First-principles data

[r2SCAN + spin-orbit coupling] CuMg2GaS4 (space group I-42m), electrons: Seebeck coefficient S at T = 300 K and doping concentration 1e+18 cm⁻³ = -315 μV/K, Seebeck coefficient S at T = 300 K and doping concentration 1e+19 cm⁻³ = -138 μV/K, Seebeck coefficient S at T = 300 K and doping concentration 1e+20 cm⁻³ = -38 μV/K
[r2SCAN + spin-orbit coupling] GaSe2 (space group P1), holes (remark: The undoped crystal's own electrons and holes change the coefficient by 10 μV/K or more up to 10¹⁸ per cm³ at 900 K, and the second set's often at heavier doping and lower temperature too. Those values hang on the gap, and on giving electrons and holes the same relaxation time. r2SCAN usually makes a gap too narrow. HSE06 gives these bands a gap of 1.57 eV): Seebeck coefficient S at T = 300 K and doping concentration 1e+18 cm⁻³ = 581 μV/K, Seebeck coefficient S at T = 300 K and doping concentration 1e+19 cm⁻³ = 384 μV/K, Seebeck coefficient S at T = 300 K and doping concentration 1e+20 cm⁻³ = 196 μV/K, Seebeck coefficient S at T = 300 K and doping concentration 1e+21 cm⁻³ = 62 μV/K
[r2SCAN + spin-orbit coupling] MgHgSn2As4 (space group I-4), electrons (remark: The undoped crystal's own electrons and holes change the coefficient by 10 μV/K or more up to 10¹⁸ per cm³ at 600 K and up to 10¹⁸ at 900 K, and the second set's often at heavier doping and lower temperature too. Those values hang on the gap, and on giving electrons and holes the same relaxation time. r2SCAN usually makes a gap too narrow. HSE06 gives these bands a gap of 0.41 eV): Seebeck coefficient S at T = 300 K and doping concentration 1e+18 cm⁻³ = -81 μV/K, Seebeck coefficient S at T = 300 K and doping concentration 1e+19 cm⁻³ = -36 μV/K
[HSE06 + spin-orbit coupling] SrCuScS3 (space group Cmcm), electrons: Seebeck coefficient S at T = 300 K and doping concentration 1e+18 cm⁻³ = -451 μV/K, Seebeck coefficient S at T = 300 K and doping concentration 1e+19 cm⁻³ = -257 μV/K, Seebeck coefficient S at T = 300 K and doping concentration 1e+20 cm⁻³ = -96 μV/K, Seebeck coefficient S at T = 300 K and doping concentration 1e+21 cm⁻³ = -27 μV/K